GGA-PBEsol gives the magnesium scandium oxide MgSc₂O₄ (#74) a polycrystalline shear modulus in the Voigt-Reuss-Hill approximation of 62.98 GPa, a polycrystalline Young's modulus (Hill) of 167.0 GPa, a Poisson's ratio (Hill) of 0.326, a speed of sound (longitudinal, polycrystalline) of 8.208 km s⁻¹ and a transverse elastic wave velocity in the polycrystal of 4.170 km s⁻¹. HSE gives Sr2PdAuN (P4/mmm) a polycrystalline shear modulus in the Voigt-Reuss-Hill approximation of 35.04 GPa, a polycrystalline Young's modulus (Hill) of 88.77 GPa, an elastic constant C11 of 107.2 GPa, an elastic constant C12 of 26.31 GPa, an elastic constant C13 of 31.42 GPa and an elastic constant C33 of 202.8 GPa. MACE-MPA-0 (machine-learned potential) predicts that the titanium nickel silicide TiNi₂Si (#225) has a polycrystalline shear modulus in the Voigt-Reuss-Hill approximation of 31.09 GPa, a polycrystalline Young's modulus (Hill) of 88.33 GPa, an elastic constant C11 of 196.2 GPa, an elastic constant C12 of 179.0 GPa, an elastic constant C44 of 67.91 GPa and a Poisson's ratio (Hill) of 0.420. GGA-PBEsol predicts that BeHgGeTe₄ (#82) has a polycrystalline shear modulus in the Voigt-Reuss-Hill approximation of 19.21 GPa, a polycrystalline Young's modulus (Hill) of 48.72 GPa, an elastic constant C11 of 49.16 GPa, an elastic constant C12 of 22.79 GPa, an elastic constant C13 of 29.37 GPa and an elastic constant C33 of 56.61 GPa. PET-OMat-S (machine-learned potential) predicts that HfZrCN (Pmm2) has a polycrystalline shear modulus in the Voigt-Reuss-Hill approximation of 149.3 GPa, a polycrystalline Young's modulus (Hill) of 368.0 GPa, a Poisson's ratio (Hill) of 0.233, a speed of sound (longitudinal, polycrystalline) of 6.568 km s⁻¹, a transverse elastic wave velocity in the polycrystal of 3.877 km s⁻¹ and a Debye temperature from elastic constants of 553.1 K. rigid-ion Morse (force field) gives the barium calcium titanium oxide BaCaTi₂O₆ (#146) a polycrystalline shear modulus in the Voigt-Reuss-Hill approximation of 54.68 GPa, a polycrystalline Young's modulus (Hill) of 142.9 GPa, a maximum phonon frequency at Γ (simulation cell) of 785.8 cm-1, a ΔH_mix relative to CaTiO₃ (R-3) and BaTiO₃ (R-3) of 26.40 meV per atom, a Poisson's ratio (Hill) of 0.307 and a speed of sound (longitudinal, polycrystalline) of 6.593 km s⁻¹. PET-OMAD-S (machine-learned potential) predicts that the magnesium platinum silicide MgPtSi (#216) has a polycrystalline shear modulus in the Voigt-Reuss-Hill approximation of 26.56 GPa, a polycrystalline Young's modulus (Hill) of 74.05 GPa, an elastic constant C11 of 154.1 GPa, an elastic constant C12 of 97.98 GPa, an elastic constant C44 of 25.60 GPa and a Poisson's ratio (Hill) of 0.394. PET-OMat-S (machine-learned potential) predicts that the Y-Mn-Al compound YMnAl₂ (#63) has a polycrystalline shear modulus in the Voigt-Reuss-Hill approximation of 43.72 GPa, a polycrystalline Young's modulus (Hill) of 108.1 GPa, a Poisson's ratio (Hill) of 0.237, a speed of sound (longitudinal, polycrystalline) of 5.402 km s⁻¹, a transverse elastic wave velocity in the polycrystal of 3.173 km s⁻¹ and a Debye temperature from elastic constants of 393.0 K. PET-MAD-S 1.6 (machine-learned potential) predicts that the Sc-Pt-Ga compound ScPt₂Ga (#194) has a polycrystalline shear modulus in the Voigt-Reuss-Hill approximation of 58.47 GPa, a polycrystalline Young's modulus (Hill) of 155.3 GPa, an elastic constant C11 of 249.2 GPa, an elastic constant C12 of 126.7 GPa, an elastic constant C13 of 97.00 GPa and an elastic constant C33 of 224.8 GPa. PET-OMat-S (machine-learned potential) gives the molybdenum nickel silicide MoNiSi₂ (#129) a polycrystalline shear modulus in the Voigt-Reuss-Hill approximation of 90.60 GPa, a polycrystalline Young's modulus (Hill) of 233.4 GPa, an elastic constant C11 of 270.1 GPa, an elastic constant C12 of 173.8 GPa, an elastic constant C13 of 130.8 GPa and an elastic constant C33 of 251.0 GPa. PET-OMat-S (machine-learned potential) predicts that the zirconium cobalt germanide Zr₃Co₄Ge₄ (#71) has a polycrystalline shear modulus in the Voigt-Reuss-Hill approximation of 87.07 GPa, a polycrystalline Young's modulus (Hill) of 220.8 GPa, a Poisson's ratio (Hill) of 0.268, a speed of sound (longitudinal, polycrystalline) of 5.849 km s⁻¹, a transverse elastic wave velocity in the polycrystal of 3.294 km s⁻¹ and a Debye temperature from elastic constants of 441.9 K. MACE-MPA-0 (machine-learned potential) gives Ti3S (R-3c) a polycrystalline shear modulus in the Voigt-Reuss-Hill approximation of 31.51 GPa, a polycrystalline Young's modulus (Hill) of 86.77 GPa, an elastic constant C11 of 176.3 GPa, an elastic constant C12 of 101.5 GPa, an elastic constant C13 of 86.97 GPa and an elastic constant C33 of 157.7 GPa. PET-MAD-S 1.6 (machine-learned potential) gives ZrTiMoCu (F-43m) a polycrystalline shear modulus in the Voigt-Reuss-Hill approximation of 56.66 GPa, a polycrystalline Young's modulus (Hill) of 149.0 GPa, an elastic constant C11 of 188.9 GPa, an elastic constant C12 of 106.7 GPa, an elastic constant C44 of 70.23 GPa and a Poisson's ratio (Hill) of 0.315. GGA-PBEsol predicts that In4SnGeS2 (I-4) has a polycrystalline shear modulus in the Voigt-Reuss-Hill approximation of 18.11 GPa, a polycrystalline Young's modulus (Hill) of 48.02 GPa, a maximum phonon frequency at Γ (simulation cell) of 233.0 cm-1, a ΔH_mix relative to In₂SnS (I-42d) and In₂GeS (I-42d) of 6.079 meV per atom, a Poisson's ratio (Hill) of 0.326 and a speed of sound (longitudinal, polycrystalline) of 3.700 km s⁻¹. PET-OMAD-S (machine-learned potential) gives the Mo-Pt-Ni compound Mo₂PtNi (#47) a polycrystalline shear modulus in the Voigt-Reuss-Hill approximation of 105.2 GPa, a polycrystalline Young's modulus (Hill) of 278.5 GPa, a Poisson's ratio (Hill) of 0.324, a speed of sound (longitudinal, polycrystalline) of 5.505 km s⁻¹, a transverse elastic wave velocity in the polycrystal of 2.809 km s⁻¹ and a Debye temperature from elastic constants of 389.9 K. PET-OMAD-S (machine-learned potential) predicts that AgAuHgSiSeTe3 (P1) has a polycrystalline shear modulus in the Voigt-Reuss-Hill approximation of 8.99 GPa, a polycrystalline Young's modulus (Hill) of 24.48 GPa, a Poisson's ratio (Hill) of 0.361, a speed of sound (longitudinal, polycrystalline) of 2.388 km s⁻¹, a transverse elastic wave velocity in the polycrystal of 1.113 km s⁻¹ and a Debye temperature from elastic constants of 122.2 K. GGA-PBEsol predicts that In₃Al₃GaSbAs₆ (#8) has a polycrystalline shear modulus in the Voigt-Reuss-Hill approximation of 31.91 GPa, a polycrystalline Young's modulus (Hill) of 81.50 GPa, a maximum phonon frequency at Γ (simulation cell) of 343.6 cm-1, a ΔH_mix relative to In₃Ga₄SbAs₆ (Cm) and In₃Al₄SbAs₆ (Cm) of -2.458 meV per atom, a Poisson's ratio (Hill) of 0.277 and a Vickers hardness (empirical model) of 4.818 GPa. GGA-PBEsol gives the copper indium gallium sulfide CuInGa₄S₈ (#111) a polycrystalline shear modulus in the Voigt-Reuss-Hill approximation of 26.83 GPa, a polycrystalline Young's modulus (Hill) of 67.74 GPa, an elastic constant C11 of 73.52 GPa, an elastic constant C12 of 48.85 GPa and an elastic constant C13 of 30.69 GPa. PET-OMat-S+D3(BJ) (machine-learned potential) predicts that Cd₆Hg₂Se₅Te₃ (#156) has a polycrystalline shear modulus in the Voigt-Reuss-Hill approximation of 12.51 GPa, a polycrystalline Young's modulus (Hill) of 34.33 GPa, an elastic constant C11 of 61.67 GPa, an elastic constant C12 of 37.79 GPa, an elastic constant C13 of 33.16 GPa and an elastic constant C33 of 70.52 GPa. PET-OMAD-S (machine-learned potential) gives Cd₄As₅P₃ (#3) a polycrystalline shear modulus in the Voigt-Reuss-Hill approximation of 21.52 GPa, a polycrystalline Young's modulus (Hill) of 55.53 GPa, a maximum phonon frequency at Γ (simulation cell) of 364.8 cm-1, a ΔH_mix relative to CdAs₂ (I4122) and CdP₂ (I4122) of 16.89 meV per atom, a Poisson's ratio (Hill) of 0.290 and a speed of sound (longitudinal, polycrystalline) of 3.675 km s⁻¹. PET-OMat-S (machine-learned potential) predicts that CuAgZnSiTe₄ (#82) has a polycrystalline shear modulus in the Voigt-Reuss-Hill approximation of 19.58 GPa, a polycrystalline Young's modulus (Hill) of 51.44 GPa, a maximum phonon frequency at Γ (simulation cell) of 327.4 cm-1, a ΔH_mix relative to Cu₂ZnSiTe₄ (I-42m) and Ag₂ZnSiTe₄ (I-42m) of 4.370 meV per atom, a Poisson's ratio (Hill) of 0.314 and a speed of sound (longitudinal, polycrystalline) of 3.605 km s⁻¹. rVV10 gives CaThIBr₅ (#1) a polycrystalline shear modulus in the Voigt-Reuss-Hill approximation of 8.69 GPa, a polycrystalline Young's modulus (Hill) of 22.43 GPa, a maximum phonon frequency at Γ (simulation cell) of 210.8 cm-1, a ΔH_mix relative to CaThI₆ (C2/m) and CaThBr₆ (C2/m) of 1.482 meV per atom and a Poisson's ratio (Hill) of 0.290. PET-OMAD-S (machine-learned potential) gives the hafnium zirconium hydride HfZrH₄ (#123) a polycrystalline shear modulus in the Voigt-Reuss-Hill approximation of 22.60 GPa, a polycrystalline Young's modulus (Hill) of 64.46 GPa, a maximum phonon frequency at Γ (simulation cell) of 1344 cm-1, a ΔH_mix relative to ZrH₂ (I4/mmm) and HfH₂ (I4/mmm) of 0.322 meV per atom, a Poisson's ratio (Hill) of 0.426 and a speed of sound (longitudinal, polycrystalline) of 4.483 km s⁻¹. GGA-PBEsol predicts that scheelite-type YVO4 (I41/a) has a polycrystalline shear modulus in the Voigt-Reuss-Hill approximation of 60.62 GPa, a polycrystalline Young's modulus (Hill) of 160.8 GPa, an elastic constant C11 of 250.1 GPa, an elastic constant C12 of 127.1 GPa, an elastic constant C13 of 103.8 GPa and an elastic constant C33 of 222.0 GPa. In the lab, YVO4 (I41/amd) shows a Young's modulus of 133 GPa. GFN1-xTB (tight binding) predicts that Ga₅P₃As₂ (#44) has a polycrystalline shear modulus in the Voigt-Reuss-Hill approximation of 35.41 GPa, a polycrystalline Young's modulus (Hill) of 89.68 GPa, a Poisson's ratio (Hill) of 0.267, a Vickers hardness (empirical model) of 5.346 GPa, a speed of sound (longitudinal, polycrystalline) of 5.106 km s⁻¹ and a transverse elastic wave velocity in the polycrystal of 2.881 km s⁻¹. GGA-PBEsol gives the scandium lanthanum bismuth oxide Sc₂LaBiO₆ (#9) a polycrystalline shear modulus in the Voigt-Reuss-Hill approximation of 63.23 GPa, a polycrystalline Young's modulus (Hill) of 160.2 GPa, a maximum phonon frequency at Γ (simulation cell) of 679.9 cm-1, a ΔH_mix relative to ScBiO₃ (Cc) and ScLaO₃ (Cc) of 11.29 meV per atom, a Poisson's ratio (Hill) of 0.267 and a speed of sound (longitudinal, polycrystalline) of 5.485 km s⁻¹. PET-OMat-S (machine-learned potential) gives Cs3TaO2S2 (Imm2) a polycrystalline shear modulus in the Voigt-Reuss-Hill approximation of 7.70 GPa, a polycrystalline Young's modulus (Hill) of 18.65 GPa, a Poisson's ratio (Hill) of 0.211, a speed of sound (longitudinal, polycrystalline) of 2.393 km s⁻¹, a transverse elastic wave velocity in the polycrystal of 1.449 km s⁻¹ and a Debye temperature from elastic constants of 141.5 K. PET-MAD-S 1.6 (machine-learned potential) predicts that the Sc-Rh compound Sc₅Rh (#12) has a polycrystalline shear modulus in the Voigt-Reuss-Hill approximation of 33.69 GPa, a polycrystalline Young's modulus (Hill) of 85.93 GPa, a Poisson's ratio (Hill) of 0.275, a speed of sound (longitudinal, polycrystalline) of 5.139 km s⁻¹, a transverse elastic wave velocity in the polycrystal of 2.862 km s⁻¹ and a Debye temperature from elastic constants of 338.4 K. GGA-PBEsol gives Na2ZnSnSeS3 (Cm) a polycrystalline shear modulus in the Voigt-Reuss-Hill approximation of 7.24 GPa, a polycrystalline Young's modulus (Hill) of 20.35 GPa, a maximum phonon frequency at Γ (simulation cell) of 329.7 cm-1, a ΔH_mix relative to Na₂ZnSnS₄ (I-42m) and Na₂ZnSnSe₄ (I-42m) of 2.057 meV per atom, a Poisson's ratio (Hill) of 0.405 and a speed of sound (longitudinal, polycrystalline) of 3.697 km s⁻¹. GGA-PBEsol gives CuRhO2 (C2/m) a polycrystalline shear modulus in the Voigt-Reuss-Hill approximation of 46.15 GPa, a polycrystalline Young's modulus (Hill) of 127.9 GPa, a Poisson's ratio (Hill) of 0.386, a speed of sound (longitudinal, polycrystalline) of 5.894 km s⁻¹, a transverse elastic wave velocity in the polycrystal of 2.542 km s⁻¹ and a Debye temperature from elastic constants of 378.4 K. MACE-MPA-0 (machine-learned potential) predicts that the barium bismuth niobium oxide Ba₂BiNbO₆ (#12) has a polycrystalline shear modulus in the Voigt-Reuss-Hill approximation of 29.57 GPa, a polycrystalline Young's modulus (Hill) of 82.26 GPa, a Poisson's ratio (Hill) of 0.391, a speed of sound (longitudinal, polycrystalline) of 4.928 km s⁻¹, a transverse elastic wave velocity in the polycrystal of 2.085 km s⁻¹ and a Debye temperature from elastic constants of 276.1 K. HSE12 gives Rb₂LiAgThO₄ (#8) a polycrystalline shear modulus in the Voigt-Reuss-Hill approximation of 19.68 GPa, a polycrystalline Young's modulus (Hill) of 51.93 GPa, a maximum phonon frequency at Γ (simulation cell) of 622.7 cm-1, a Poisson's ratio (Hill) of 0.319, a speed of sound (longitudinal, polycrystalline) of 3.503 km s⁻¹ and a transverse elastic wave velocity in the polycrystal of 1.806 km s⁻¹.